{"compound": "CdHgMg2Te4", "space_group": "Pm", "system": "neutral Mg vacancy (V_Mg) (site 2 of 2), 32-site supercell", "method": "MS2", "remark": "doubtful: the moment doesn't fit the electron count, so bands are partly filled on this k-mesh", "total spin moment per cell [μB]": 1.234, "highest spin moment of any atom [μB]": 0.114}
{"compound": "KLi4NbO5", "space_group": "P-1", "system": "neutral antisite Li on the Nb sublattice (Li_Nb), 44-site supercell", "method": "GGA-PBEsol", "total spin moment per cell [μB]": 4, "highest spin moment of any atom [μB]": 0.684}